Calculated properties

Crystal	Case	Method	Remark	Result
C interstitial near the SiO$_{2}$/4H-SiC(1$\bar{1}$00) interface	0.2 Å into the 4H-SiC from interface 1, bonded to 1 C + 1 O at charge +2, bonded to 1 C + 1 O + 1 Si at charge -4	HSE06	one site in one model; its depth differs with its charge	total spin moment in charge state +1 1 μ_B; nearest-neighbor distance of the C atom, to O, charge state +1 1.173 Å; IAO partial charge on C (charge state +1) 0.26 e; max. Hirshfeld spin per atom (O, q = +1) 0.31 μ_B
Pt_Mo + H adatom pair in a suspended 2H-MoS$_{2}$ monolayer	-	HSE06	the spin is unsure; may be a broken-symmetry spin state; such sites, shapes and spins missed their lab check	μ$_{spin}$, net, at charge +1 0.0 μ_B
Hf on In's site with added H near the interface of amorphous HfO2 on amorphous In2O3	3.0 Å into the amorphous In2O3 from interface 1	HSE06	one site in one model	total spin moment in charge state +3 1 μ_B; max. Hirshfeld spin per atom (O, q = +3) 0.56 μ_B
Si dangling bond (backed by three O) with added F near the interface of SiO2 on Si(001)	depth in a-SiO$_{2}$ = 3.1 Å, relative to interface 1	HSE06	one site in one model	total spin moment in charge state 0 0.00 μ_B; nearest-neighbor distance of the F atom, to Si, charge state 0 1.579 Å; IAO partial charge on F (charge state 0) -0.54 e
Sb adatom on free-standing phosphorene	-	HSE06	such sites, shapes and spins missed their lab check	μ$_{spin}$, net, at charge +1 0.0 μ_B; d$_{min}$(Sb–P) in charge state +1 2.52 Å; out-of-plane height of Sb above the monolayer's outer atomic plane in the +1 charge state 1.73 Å; net Bader charge of Sb in the +1 charge state 0.44 e; μ$_{spin}$, net, at charge 0 1 μ_B; d$_{min}$(Sb–P) in charge state 0 2.45 Å
substitutional Al at a Si dangling-bond site back-bonded to three N atoms near the SiO$_{2}$/Si$_{3}$N$_{4}$ interface	depth in a-Si$_{3}$N$_{4}$ = 2.0 Å, relative to interface 1	HSE06	one site in one model	total spin moment in charge state -3 1 μ_B; nearest-neighbor distance of the Al atom, to N, charge state -3 1.847 Å; IAO partial charge on Al (charge state -3) 0.68 e; max. Hirshfeld spin per atom (Al, q = -3) 0.61 μ_B
Mn on W's site beside a vacancy of Se in free-standing monolayer 2H-WSe2	-	HSE06	may be a broken-symmetry spin state; such sites, shapes and spins missed their lab check	μ$_{spin}$, net, at charge +1 2 μ_B; μ$_{spin}$, net, at charge 0 1 μ_B; μ$_{spin}$, net, at charge -1 2 μ_B
H interstitial near the amorphous SiO$_{2}$/amorphous InGaZnO$_{4}$ interface	z = 5.7 Å into a-SiO$_{2}$ (z = 0 at interface 1), nearest bonded atoms 1 O at q = +1 and 1 Si at q = -1	HSE06	one site in one model; its depth differs with its charge	total spin moment in charge state -1 0.00 μ_B; nearest-neighbor distance of the H atom, to Si, charge state -1 1.466 Å; IAO partial charge on H (charge state -1) -0.17 e